Computed values

Task: estimate the DFT-PBEsol result for a Cl-on-P substitution (Cl<sub>P</sub>) in Nb<sub>4</sub>InC<sub>2</sub>P (space group P-6m2, #187) (on 1 of 4 sublattice sites).
Answer: electronic DOS in a window of about ±0.4 eV centered on the Fermi energy 0.413 states/eV per atom

Q: What does DFT-PBEsol give for the (110) surface of Ti4RuFe3 (space group P4/mmm) (8.4 Å film)?
A: The electronic DOS in a window of about ±0.2 eV centered on the Fermi energy is 0.891 states/eV per atom.

Task: estimate the DFT-PBEsol result for an In-on-Ga substitution (In<sub>Ga</sub>) (next to 4 As) in Ga<sub>3</sub>Al<sub>3</sub>P<sub>4</sub>As<sub>2</sub> (space group P-4m2, #115) (on 1 of 12 sublattice sites).
Answer: substitutional energy 0.47 eV

Task: estimate the DFT-r2SCAN result for the neutral Ge vacancy (V<sub>Ge</sub>) in Y<sub>2</sub>Zn<sub>3</sub>Ge (space group Fmmm, #69) (simulation box of 36 atoms).
Answer: average outward displacement of the defect's nearest neighbors -0.054 Å and maximum host-atom displacement Δr<sub>max</sub> 0.072 Å

Q: What does TASK give for Mo2CSi (space group P-6m2)?
A: The electronic DOS in a window of about ±0.4 eV centered on the Fermi energy is 0.437 states/eV per atom.

Task: estimate the DFT-r2SCAN result for the (110) surface of Heusler TiPd2Sn (space group Fm-3m) (9.0 Å film).
Answer: surface formation energy 1.35 J/m^2

Q: What does r2SCAN+SOC give for the (11-20) surface of BaPtZnIn (space group R3m) (6.7 Å film)?
A: The surface formation energy is 0.74 J/m^2.

Task: estimate the DFT-r2SCAN result for InNbO4 (space group C2/c).
Answer: enthalpy of formation -2.49 eV per atom

Task: estimate the SCAN+rVV10 result for a Zn-on-Pd substitution (Zn<sub>Pd</sub>) in PdNiGa (space group P4/nmm, #129) (on 1 of 8 sublattice sites).
Answer: electronic DOS in a window of about ±0.4 eV centered on the Fermi energy 0.495 states/eV per atom

Task: estimate the DFT-PBEsol result for Ag<sub>2</sub>Cr<sub>2</sub>TiSe<sub>6</sub> (space group P-31m, #162) (remark: without LO-TO splitting).
Answer: highest-frequency Γ mode without LO–TO splitting 264 1/cm

Task: estimate the HSE12 result for a (11-20) slab of MgZnS<sub>2</sub> (space group P3m1, #156) (film thickness 5.8 Å).
Answer: E<sub>vac</sub> − E<sub>CBM</sub> 2.67 eV

Task: estimate the MS-B86bl result for a (110) slab of CaLa (space group P4/nmm, #129) (film thickness 7.9 Å).
Answer: electronic DOS in a window of about ±0.2 eV centered on the Fermi energy 1.459 states/eV per atom

Task: estimate the DFT-r2SCAN result for a Bi-on-Sn substitution (Bi<sub>Sn</sub>) in Mg<sub>7</sub>InSn<sub>2</sub> (space group I4/mmm, #139) (Bi doping level: 25%).
Answer: electronic DOS in a window of about ±0.4 eV centered on the Fermi energy 0.271 states/eV per atom

Task: estimate the DFT (LDA) result for a (10-10) slab of Zr<sub>3</sub>Co<sub>2</sub>PdAl<sub>3</sub> (space group P-62m, #189) (film thickness 18.0 Å).
Answer: calculated energy gap 0.00 eV

Task: estimate the DFT (LDA) result for Al<sub>5</sub>As<sub>3</sub>Sb<sub>2</sub> (space group R3m, #160) (remark: doubtful: it includes the strain energy of another functional's geometry).
Answer: enthalpy of formation -0.29 eV per atom

Task: estimate the mBEEF result for U<sub>2</sub>OsAl<sub>3</sub> (space group P6<sub>3</sub>/mmc, #194).
Answer: net spin moment 0.92 Bohr magnetons per atom

Q: What does MACE-MPA-0 (machine-learned potential) give for Co substituting for Pd in SrMgPdSi2 (space group I-4m2) (1 in 5)?
A: The substitutional energy is 1.38 eV.

Task: estimate the PBEsol+DMFT result for SrMnP (space group P4/nmm, #129).
Answer: maximum long-time d-shell magnetic moment in the paramagnetic phase 1.657 Bohr magnetons and largest instantaneous d-electron local moment 2.448 Bohr magnetons

Q: What does HSE12s give for the (001) surface of Gd2CoAl4Ge2 (space group I4/mmm) (9.7 Å film)?
A: The calculated energy gap is 0.00 eV.

Task: estimate the DFT-HSE06 result for the neutral Li interstitial (Li<sub>i</sub>) in In<sub>3</sub>Al<sub>2</sub>N<sub>3</sub>As<sub>2</sub> (space group Cm, #8) (simulation box of 30 atoms).
Answer: electronic DOS in a window of about ±0.4 eV centered on the Fermi energy 0.089 states/eV per atom

Task: estimate the DFT-HSE06 result for the (110) surface of YScN2 (space group I41/amd) (6.6 Å film).
Answer: calculated E<sub>g</sub> (direct) 1.968 eV

Task: estimate the DFT-r2SCAN result for CoIn6Bi2 (space group P-62m).
Answer: electronic DOS in a window of about ±0.2 eV centered on the Fermi energy 0.555 states/eV per atom

Q: What does DFT-HSE06 give for TiIrP (space group P31m, #157)?
A: The calculated E<sub>LUMO</sub> − E<sub>HOMO</sub> is 0.000 eV.

Q: What does DFT-r2SCAN give for a (001) slab of Zr<sub>2</sub>CoSi<sub>2</sub> (space group C2/m, #12) (film thickness 8.2 Å)?
A: The electronic DOS in a window of about ±0.2 eV centered on the Fermi energy is 0.786 states/eV per atom.

Task: estimate the DFT (LDA) result for the neutral Zn vacancy (V<sub>Zn</sub>) (site 1 of 3) in 6H-zinc sulfide (simulation box of 36 atoms).
Answer: highest spin moment of any atom 0.000 Bohr magnetons

Q: What does DFT-r2SCAN give for a (110) slab of Sc<sub>3</sub>Rh<sub>2</sub>Al (space group P4/mmm, #123) (film thickness 9.1 Å) (remark: doubtful)?
A: The electronic DOS in a window of about ±0.2 eV centered on the Fermi energy is 0.659 states/eV per atom.

Task: estimate the DFT-HSE06 result for a (100) slab of Hg<sub>5</sub>S<sub>3</sub>Se<sub>2</sub> (space group C2, #5) (film thickness 14.2 Å).
Answer: E<sub>vac</sub> − E<sub>CBM</sub> 4.91 eV

Experimentally, AlNb2C (MAX 211) has a bulk modulus of 208 GPa (anvil cell compression).
Task: estimate the DFT-PBEsol result for AlNb2C (space group Cm) (remark: doubtful: it relaxed to a cell whose proportions differ from the given one's by over 8%).
Answer: bulk modulus B<sub>0</sub> 185 GPa

Task: estimate the MACE-MPA-0 (machine-learned potential) result for CaAl<sub>4</sub> (space group I4/mmm, #139).
Answer: atomic volume 20.8 Å^3/atom

Q: What does DFT-r2SCAN give for Ca<sub>2</sub>CdBi<sub>2</sub> (space group Cmc2<sub>1</sub>, #36)?
A: The atomic volume is 31.5 Å^3/atom.

Task: estimate the DFT-r2SCAN result for Pt substituting for Pd (11-fold site) in ZrPd6Si4 (space group P-6m2) (1 in 36).
Answer: electronic DOS in a window of about ±0.4 eV centered on the Fermi energy 0.375 states/eV per atom

Q: What does DFT-PBEsol give for La<sub>2</sub>YSc (space group R3m, #160)?
A: The bulk modulus B<sub>0</sub> is 36 GPa.